## KAsF6 (space group C2/m), (001) surface, 4.2 Å film
DFT-LDA results
ionization energy: 9.60 eV

## orthorhombic Ga3As2Sb (space group Cmc21), (110) surface plane, 8.1 Å slab
DFT-LDA results
ionization energy: 5.11 eV

## Ba3Se2Po (space group P-3m1), (10-10) surface, 12.3 Å film
DFT (PBEsol) results
ionization energy: 3.82 eV

## triclinic Sc3AuO6 (space group P-1), (100) surface plane, 6.4 Å slab
r2SCAN meta-GGA results
ionization energy: 6.14 eV

## scheelite-type BaWO4, (001) surface plane, 12.5 Å slab
DFT-LDA results
ionization energy: 7.20 eV

## monoclinic Ba2Ag2S2Se (space group C2/m), (001) surface plane, 11.9 Å slab
r2SCAN+SOC results
ionization energy: 4.44 eV

## orthorhombic PdNiTe (space group Pnma), (010) surface plane, 3.7 Å slab
TM results
ionization energy: 4.55 eV

## rhombohedral CaLaPTe (space group R3m), (11-20) surface plane, 15.1 Å slab
HSE12 results
ionization energy: 4.42 eV